Simulation summary

Crystal & Symmetry & Case & Functional & Remark & Result \\
\hline
ScInTe$_3$ & Cmc2$_1$ & - & rVV10 & - & ΔH$_f$ -0.7 eV/atom \\
Ra2FeTaO6 & Fm-3m & - & HSE06 & not the ground state & computed maximum gap around the Fermi energy 2.845 eV; computed energy gap between occupied and unoccupied states 2.845 eV; largest local spin magnetic moment μ$_{spin}$ 4.234 μB \\
AgSn$_2$Bi & P2$_1$/m & - & r²SCAN & - & density of states within about 0.2 eV of the Fermi energy 0.426 states/eV per atom \\
SrNi2In2 & C2/m & - & PBEsol & - & ΔH$_f$ -0.3 eV/atom \\
ordered AlP$_{0.5}$As$_{0.5}$ & P3m1 & neutral Va$_{\mathrm{P}}$ center (site 2 of 4), 64-atom cell, from the pure elements & PET-OMat-S (machine-learned potential) & - & defect formation energy 3.9 eV \\
Ga$_3$Al$_4$N$_7$ & C2/m & neutral Va$_{\mathrm{Al}}$ center (site 1 of 2), 42-atom cell, from the pure elements & r²SCAN & - & defect formation energy 7.6 eV \\
CoCu$_6$Al & R$\bar{3}$m & (11$\bar{2}$0) face, 10.1 Å film & HSE06 & doubtful: it includes the strain energy of another functional's geometry & γ$_{surf}$ 1.5 J/m² \\
Sc$_3$PdO & I4/mcm & (100) face, 9.0 Å film & PBEsol & - & density of states within about 0.2 eV of the Fermi energy 0.945 states/eV per atom \\
TaNb$_{11}$ & Immm & (001) face, 14.8 Å film & r²SCAN & - & WF 3.5 eV \\
Zr$_2$Sn & Pnma & - & HSE06 & - & computed band-gap energy 0.0 eV \\
In5GaP6 & C2 & (100) surface, 6.2 Å film & PBEsol & - & CBM depth below vacuum 4.5 eV \\
InGa3Te10 & Cm & - & HSE06+D3 & - & crystallographic density D$_x$ 5.658 g/cc; mean nearest-neighbor separation 2.686 Å; lattice parameter a 16.37 Å; b lattice parameter 4.185 Å; c-axis lattice parameter 13.71 Å; conventional unit cell angle β 91.16 degrees \\
CuIr$_3$In$_8$ & Pm$\bar{3}$m & - & r²SCAN & - & atomic volume 21 Å^3/atom \\
Ba$_2$Bi$_3$SbO$_8$ & Cm & - & PBEsol+D3 & doubtful & CBM effective mass 1.48 m_0 \\
ilmenite-type NaMnCl$_3$ & - & (10$\bar{1}$1) face, 21.6 Å film & HSE12s & - & computed band-gap energy 5.2 eV \\
SrLa$_2$RuO$_6$ & R$\bar{3}$ & Cl$_{\mathrm{O}}$ center, 1 in 24 & r²SCAN & doubtful & computed maximum gap around the Fermi energy 0.920 eV \\